Calculated properties

Crystal  Space group  Case  Theory  Surface energy [J/m^2]
Ni₅Ta(100)  #12  11.4 Å thick film  PET-OMat-S (machine-learned potential)  2.37